When the reaction O-H* + Ru(acac)2(CO)2 → O-Ru(acac)(CO)2* + Hacac (Ru(acac)2(CO)2 = bis(acetylacetonato)dicarbonylruthenium) at a full inhibitor layer of bis(dimethylamino)dimethylsilane (bound by SiMe2(NMe2)2 + H* → SiC4H12N* + C2H7N; 2.1 per nm²) on a-SiO2 slab with 4.1 surface OH per nm² (1.45 nm² surface unit cell, gas-phase pressure of 10 Pa) is calculated with transition-state theory on HSE06-D3(BJ)//r2SCAN+rVV10 (remark: not checked against measurements; from a constrained structure, not a true saddle; one patch of a glass that a learned potential made; the slab has a lower form; the top may be a constrained point on the way into the layer; with estimated vibrations), the Arrhenius activation energy of the reaction from the adsorbed state at 250 °C is 2.13 eV, the log10 of the rate constant from the adsorbed state in s⁻¹ at 250 °C is -9.8, the log10 k_r (reverse reaction, k_r in s⁻¹) at 250 °C is 5.9 and the log10 γ (γ = reaction probability per collision) at 250 °C is -21.4.